Crystal  Symmetry  Case  Method  Remark  Result
isolated W adatom on the bare AlN(101̄0) surface  -  -  HSE06//r²SCAN+rVV10  the same calculation in r2SCAN+rVV10 missed its lab check on barriers; assumes that the spin changes freely along the path  hopping diffusion barrier in the easiest direction 0.295 eV
gas-phase dissociative electron attachment e⁻ + SiMe2(iBu) → SiMe2⁻ + iBu  -  -  PBE0-D3(BJ)//ωB97X-D3(BJ)  not checked against measurements  thermochemical threshold energy at 0 K 2.14 eV
the reaction chain-C6* → 2 CCC* on Ni/Si-terminated NiSi(111)  -  chain-C6: a chain of bare carbon atoms  rev-vdW-DF2  this method missed its lab check; the surface itself rearranges; the barrier may be too low, as DFT didn't follow the whole path  activation barrier from the adsorbed reactant 1.57 eV
a-Al₂O₃ slab with 7.2 surface OH per nm²  -  reaction O-H* + Mo(PhEt)2 → O-Mo(PhEt)(PhEt·H)* (Mo(PhEt)2 = bis(ethylbenzene)molybdenum) at a full inhibitor layer of acetylacetone (enol) (bound by Hacac + OH* → C5H7O2* + H2O; 3.6 per nm²), 1.11 nm² surface unit cell, gas-phase pressure of 10 Pa  transition-state theory on rev-vdW-DF2//r²SCAN+rVV10  not checked against measurements; a higher saddle may lie on the way; crowded by its periodic images; one patch of a glass that a learned potential made; the product can fall back, so it assumes a further step that takes 1 s; the slab has a lower form; with estimated vibrations  log10 of the net rate per site in s⁻¹, ignoring competing reactions (150 °C) -51.0; log10 of the net rate per site in s⁻¹, ignoring competing reactions (250 °C) -42.9; log10 of the net rate per site in s⁻¹, ignoring competing reactions (350 °C) -38.6
a-Si₃N₄ with 4.3 NH₂/nm² and 4.3 NH/nm²  -  reaction N-H* + HfCl4 → N-HfCl3* + HCl at a full inhibitor layer of benzotriazole (bound by benzotriazole + NH2* → C6H4N3* + NH3; 3.4 per nm²), 1.16 nm² surface unit cell, gas-phase pressure of 10 Pa  transition-state theory on rev-vdW-DF2//r²SCAN+rVV10  not checked against measurements; from a constrained structure, not a true saddle; its edge-sharing tetrahedra may be unusually reactive; one patch of a glass that a learned potential made; the slab has a lower form; with estimated vibrations  log10 of the rate constant of the reaction from the adsorbed state in s⁻¹ (250 °C) -7.5
dissociation of adsorbed Al(CH₃CH(CH₂)CH₃)2F into adsorbed Al(CH₃CH(CH₂)CH₃)F and CH₃CH(CH₂)CH₃ on Al-terminated Al₃Ti(110)  -  -  harmonic transition-state theory on rev-vdW-DF2  this method missed its lab check on barriers  log10 of the forward rate constant in s⁻¹ (200 °C) 9.5; log10 of the forward rate constant in s⁻¹ (300 °C) 10.0; log10 of the forward rate constant in s⁻¹ (400 °C) 10.3; log10 of the backward rate constant in s⁻¹ (300 °C, per site at unit coverages) 8.5; log10 of the reaction probability per collision from the gas (300 °C) 0.0
indium gallium oxide (amorphous, 1 In per 2 Ga)  -  In atom (neighbours O at 2.08, 2.10, 2.11, 2.11 and 2.32 Å; nearest metal Ga at 3.02 Å; 2.17 Å from the defect) at an O vacancy (charge +1; the missing O was bonded to 4 In; nearest metals In at 2.2 Å, In at 2.3 Å, In at 2.3 Å, Ga at 3.3 Å and Ga at 3.6 Å)  HSE06 on r²SCAN geometries  not checked against measurements; a learned potential made the glass; it may ionize in a larger cell; this method's Ga and In couplings were 30 to 70% too small in two measured radicals; the isotropic part lacks core polarization; this form is never the stable one in HSE06  isotropic ¹¹⁵In hyperfine coupling 402 MHz; principal ¹¹⁵In hyperfine value (smallest in size) 394 MHz; principal ¹¹⁵In hyperfine value (middle in size) 396 MHz; principal ¹¹⁵In hyperfine value (largest in size) 415 MHz
H-terminated Si(001)-(2×1) except at the reaction site  -  reaction SnH4(g) → SnH3* + H* (dissociative adsorption; SnH3 goes to the Ge atom and H to the Si atom) at the two atoms of one dimer (bare Si and bare Ge), 2.36 nm² slab cell  ωB97M-V//r²SCAN+rVV10  not checked against measurements  adsorption energy before reaction (negative if bound) -0.72 eV; reaction energy (from the separated reactants to the product) -2.62 eV
H–Si(100)-2×1 (two H per dimer, one on each Si)  -  ordered monolayer of the alkene C14H28 (Si-H* + R-CH=CH2 → Si-CH2CH2R*, R = dodecyl), 2-molecule cell, 3.38 molecules/nm²  r²SCAN+rVV10 on rev-vdW-DF2 geometries  this kind of calculation missed its lab check; such changes were mostly too negative  change in work function on coating (the step in the vacuum level, with no band bending) -0.71 eV
a-Si₄O₅N₂  -  reaction Si-O + HF → Si-F + H-O of one molecule with one Si-O bond, attack on Si bonded to 2 O and 2 N, cleaving one typical 1.61 Å bond to O that bridges 2 Si at 167°  PBE0-D3(BJ) on r²SCAN+rVV10 geometries  a learned potential made the glass; a higher saddle may lie on the way  calculated gap of the cell at Γ (at the transition state) 6.12 eV
InGaZnO₄ (amorphous, low density, 4.75 g/cm³)  -  H atom (neighbours In at 1.85 Å (which has 4 O); nearest O at 2.55 and 2.62 Å) with the most spin in its sphere at interstitial H (charge 0; as H on metal; nearest metals In at 1.8 Å, Ga at 3.0 Å, Ga at 3.6 Å, Zn at 3.6 Å and Zn at 4.3 Å)  LAK on r²SCAN geometries  a learned potential made the glass; the structure isn't a minimum in HSE06; this form is never the stable one in HSE06  net s spin on the atom (in its PAW sphere) 0.226 electrons
amorphous HfO2 with 6.7 OH per nm²  -  reaction Hf(NMe2)4 → HfC8H24N4(H)* (in which the surface's O-H bond parts, with what it took from the surface in brackets; Hf(NMe2)4 = tetrakis(dimethylamido)hafnium) at a full inhibitor layer of methanethiol (bound by MeSH + OH* → CH3S* + H2O; 3.3 per nm²), 1.19 nm² cell  HSE06-D3(BJ)//r²SCAN+rVV10  not checked against measurements; one patch of a glass that a learned potential made  reaction energy (from the separated reactants to the adsorbed products) -1.82 eV
clean (111) surface of copper  -  reaction CH3O3S* + H2O → MeSO3H + OH* at a full inhibitor layer of methanesulfonic acid (bound by MeSO3H → CH3SO3* + ½ H2; 5.4 per nm²), lateral cell area: 1.48 nm²  r²SCAN+rVV10  this method missed its lab check on layers' densities and losses; includes a rearrangement of the surface; other bonds change too  activation barrier (from the adsorbed state) 0.77 eV
gas-phase dissociative ionization e⁻ + InMe2(vinyl) → InMe(vinyl)⁺ + CH3 + 2 e⁻  -  -  B2GP-PLYP-D3(BJ)//ωB97X-D3(BJ)  not checked against measurements  thermochemical threshold energy at 0 K 8.50 eV
gas-phase ion-pair formation e⁻ + AlMe(OiPr) → AlMe⁺ + OiPr⁻ + e⁻  -  -  B2GP-PLYP-D3(BJ)//ωB97X-D3(BJ)  not checked against measurements  thermochemical threshold energy at 0 K 9.41 eV
amorphous In-Ga-Zn oxide (In:Ga:Zn = 5:1:3)  -  In atom (bonded to 6 O; 3.81 Å from the defect) at an O vacancy (charge 0; the missing O was bonded to 3 In and 1 Zn; nearest metals In at 1.7 Å, In at 1.8 Å, In at 2.7 Å, Zn at 2.7 Å and In at 3.6 Å)  r2SCAN  such values missed their lab check, which had only other elements; a learned potential made the glass  quadrupole coupling C_Q of ¹¹⁵In 32 MHz; field-gradient asymmetry η 0.58
CoCp(CO)2 adsorbed on Ru(0001), with a quarter layer of O in hcp hollows (2×2)  -  molecular adsorption, coverage 0.99 nm⁻²  vdW-DF2  not checked against measurements  adsorption energy (negative if bound) -1.15 eV
(2×1)-reconstructed Ge(100) surface with one Ge–OH and one Ge–H per dimer, all Ge–OH on the same side of the row  -  surface O atom (bonded to Ge, and to Hf of the adsorbate; level with the adsorbate-free surface's top heavy atom) beside the adsorbed product of the step O-H* + Hf(NEtMe)4 → O-Hf(NEtMe)3* + HNEtMe, coverage 0.78 × 10¹⁴ cm⁻²  r²SCAN on r²SCAN+rVV10 geometries  the product may have lower forms  Bader charge of O (ground state) -1.27 e; Bader charge of O (with the core hole, counting its charge) -0.77 e
surface-bound HCHO on silicon-terminated Mo₃Si(110)  -  -  r²SCAN+rVV10//rev-vdW-DF2  the same calculation in rev-vdW-DF2 missed its lab check  adsorption energy (negative if bound) -1.38 eV; formation energy (against CH4(g), H2O(g) and H2(g)) 1.23 eV
H-precovered 4H-SiC(0001) surface with bilayer steps, bare only where the reaction needs open sites  -  reaction SiH2Cl2(g) → SiHCl2* + H* (dissociative adsorption) at two neighbouring atoms of a step's edge (bare C and bare C), 2.62 nm² slab cell  HSE06-D3(BJ)//r²SCAN+rVV10  r2SCAN+rVV10 missed its lab check on barriers; a spin crossing wasn't calculated  activation barrier (from the adsorbed state) 0.18 eV; transition-state energy (relative to the separated reactants) -0.27 eV; reverse barrier 3.83 eV; overall barrier (largest rise from any state to a later one) 0.18 eV
the gas-phase dissociative ionization e⁻ + Rh(acac)(CO) → Rh(acac) + CO⁺ + 2 e⁻  -  acac: acetylacetonato  B2GP-PLYP-D3(BJ)//ωB97X-D3(BJ)  not checked against measurements; a ground state's spin is unsure  thermochemical threshold energy at 0 K 16.54 eV
wurtzite GaN  P63mc  Co on Ga's site, in its lowest form at each charge  HSE06  not checked against measurements  transition level above the valence band top at a hydrostatic volume change of -1.5% (+1/0) 0.105 eV; transition level above the valence band top at a hydrostatic volume change of +1.5% (+1/0) 0.100 eV; transition level above the valence band top at -2% biaxial strain in the (001) plane (+1/0) 0.048 eV; transition level above the valence band top at +2% biaxial strain in the (001) plane (+1/0) 0.021 eV; transition level above the valence band top at -1% strain under uniaxial stress along [100] in the most favourable orientation (+1/0) 0.048 eV; transition level above the valence band top at +1% strain under uniaxial stress along [100] in the most favourable orientation (+1/0) 0.071 eV
single interstitial Pd atom in a-TaN  -  inserted into the largest voids, then relaxed, average over sites  RPBE on r²SCAN geometries  the same calculation in r2SCAN missed its lab check; a learned potential made the glass; the glass settled further at some sites; single hops understate the barrier to diffusion  barrier of the easiest single hop 1.83 eV; solution energy at the easiest hop's saddle (against bulk Pd) 2.42 eV
Si (Fd-3m) with Tl on 3.12% of the Si sites (1.5×10²¹ cm⁻³)  -  periodic array of neutral dopants, at the undoped r2SCAN lattice, no spin-orbit coupling  r2SCAN  the same calculation in HSE06 missed its lab check  optical effective mass (undoped host with as many holes in rigid bands) 0.393 m_e; unscreened plasma energy (undoped host with as many holes in rigid bands) 2.33 eV
interstitial H in amorphous In-Ga-Zn oxide (In:Ga:Zn = 1:3:2)  -  168-atom sample no. 1  HSE06 (relaxed in HSE06)  a learned potential made the glass; the activation energy is too high, to judge by measurements  long-range migration barrier from the deepest site (charge +1) 1.40 eV
1,2,4-triazole adsorbed on α-cristobalite SiO2(101) with 4.9 single silanols per nm²  -  molecular adsorption, coverage 0.61 nm⁻²  r²SCAN+rVV10  -  shortest hydrogen bond (O-H···N, from the surface's H to the acceptor) 1.77 Å; largest change in N-H bond length on adsorption 0.013 Å; largest change in C-N bond length on adsorption -0.012 Å; largest change in N-N bond length on adsorption 0.001 Å
Si dangling bond back-bonded to two Si and one O near the interface of the HfO₂/SiO₂/Si(001) stack  -  0.6 Å into the Si from interface 1, the upper (001) face of Si against SiO2, total charge 0, reaction: Si• + HF → Si-F + H  LC-ωPBE  one path at one site in one model; the molecule starts bonded to another atom; the released atom ends up bonded, not free; not checked against measurements  forward barrier 2.12 eV; reaction energy (final less initial state) 0.17 eV
an isolated pair of neutral Sc and Xe atoms  -  lowest electronic state found, head-on collision, by centre-of-mass energy  scalar-relativistic CCSD(T)  not checked against measurements  distance of closest approach (at 1 eV) 2.598 Å; distance of closest approach (at 3 eV) 2.240 Å; distance of closest approach (at 10 eV) 1.870 Å; distance of closest approach (at 30 eV) 1.537 Å; distance of closest approach (at 100 eV) 1.179 Å; distance of closest approach (at 300 eV) 0.884 Å
interstitial O in a stack of monoclinic HfO2(010) between Mo(110) electrodes with 5.6 more O per nm²  -  distance to the outermost electrode plane 1.5 Å, interface 2, sheet density 9.4×10¹³ cm⁻²  PBEsol  one site in one model; only its sign was checked against measurements  shift of the electron barrier (positive if the effective work function rises) 0.01 eV
M-phase (P21/c) Hf₀.₅Zr₀.₅O₂ (110) film with 12 layers of metal ions and vacuum on both sides  -  Hf and Zr alternating from plane to plane, clean and uncapped  r²SCAN+rVV10  not checked against measurements  mean cation Bader charge in cation layer 7 (counted from the face with the higher vacuum level) 2.66 e; mean cation Bader charge in cation layer 8 (counted from the face with the higher vacuum level) 2.66 e; mean cation Bader charge in cation layer 9 (counted from the face with the higher vacuum level) 2.66 e; mean cation Bader charge in cation layer 10 (counted from the face with the higher vacuum level) 2.66 e; mean cation Bader charge in cation layer 11 (counted from the face with the higher vacuum level) 2.64 e; mean cation Bader charge in cation layer 12 (counted from the face with the higher vacuum level) 2.58 e
intermediate in the aqueous oxidation of the Ge-Si bond of GeH(SiH3)(OH)-SiH3 (a cluster model of SiGe) by HO2⁻  -  3 further explicit waters, etchant at 1 mol/L, multistep oxidation; at this point: with the bond whole  ωB97M-V/SMD//B3LYP-D4  -  Ge-Si Wiberg bond order (bond to the leaving group) 0.92; intrinsic atomic orbital charge on the central Ge 0.42 e; intrinsic atomic orbital charge on the leaving Si 0.55 e
the reactant complex of the gas-phase abstraction MoOCl3 + SiH3 → MoOCl2 + SiH3Cl  -  triplet  PBE0-D3(BJ)//ωB97X-D3(BJ)  not checked against measurements  enthalpy at 298 K relative to the separated reactants -15.3 kJ/mol